DFT results

We ran DFT (r2SCAN) on TiNi9Sb2 in P4/mmm and found that its zz component of the Ti electric-field-gradient tensor in its principal axis system is 1.11 ×10²¹ V/m², its quadrupole asymmetry parameter for titanium is 0.00, its magnitude of the Ti quadrupole coupling constant is 6.64 MHz, its highest Ti NQR frequency is 1.42 MHz, its zz component of the Sb electric-field-gradient tensor in its principal axis system is 2.54 ×10²¹ V/m² and its quadrupole asymmetry parameter for antimony is 0.00.

We ran DFT (r2SCAN) on Os4UP12 in No. 204 and found that its zz component of the P electric-field-gradient tensor in its principal axis system is -6.53 ×10²¹ V/m² and its quadrupole asymmetry parameter for phosphorus is 0.45.